| Formula | Symmetry | Method | Colour CIELAB (L*) | Colour CIELAB (a*) | Colour CIELAB (b*) | Colour CIELAB (C*) |
|---|---|---|---|---|---|---|
| RhYZr | P-62m, No. 189 | r2SCAN | 71 | 4 | -4 | 6 |